Calculated properties

| crystal | method | remark | energy barrier for the surface reaction from the adsorbed initial state [eV] | saddle-point energy with respect to the gaseous reactant [eV] |
|---|---|---|---|---|
| reaction N2H4* → 2 NH2* on N-terminated ε-TaN(10-11) | optB88-vdW//rev-vdW-DF2 | the same calculation in rev-vdW-DF2 missed its lab check | 0.24 | -1.82 |
| dissociation of adsorbed CH$_2$CO into adsorbed CH$_2$C and O on Rh(211) | optB88-vdW//rev-vdW-DF2 | the same calculation in rev-vdW-DF2 missed its lab check | 0.58 | -1.40 |